Simulation summary

Formula  Case  Functional  Remark  Defect-induced Ti 2p XPS binding energy shift in the initial-state approximation, averaged over 4 atoms located 2.0 Å from the center of the defect [eV]  Initial-state Ti 2p BE with the defect minus that without it, for one atom 2.1 Å from the defect center [eV]  Initial-state Ti 2p BE with the defect minus that without it, for one atom 2.2 Å from the defect center [eV]  Initial-state Al 2p BE with the defect minus that without it, for one atom 3.4 Å from the defect center [eV]  Defect-induced Al 2p XPS binding energy shift in the initial-state approximation, averaged over 2 atoms located 3.5 Å from the center of the defect [eV]  Defect-induced Al 2p XPS binding energy shift in the initial-state approximation, averaged over 5 atoms located 3.6 Å from the center of the defect [eV]
non-crystalline HfO2 confined between the (001) faces of two Ti3AlC electrodes  C vacancy (2.0 Å into the electrode from the electrode's outer plane; nearest its centre are Ti at 2.0 Å, Ti at 2.0 Å and Ti at 2.0 Å) in a stack  PBEsol on r2SCAN geometries  atoms' shifts narrowly missed their lab check; one small model of the interface; the stack's own moments are left out  0.00  -0.10  0.00  -0.09  -0.08  -0.04